Simulation summary

With PBEsol, we obtain for Ga2 Mn2 Si1 in P-3m1 (-1% biaxial strain in the (0001) plane) a calculated band gap of 0.0 eV.
With TASK, we obtain for Ba1 Ge4 O6 Sr1 in Amm2 an average electron effective mass of 0.36 m0.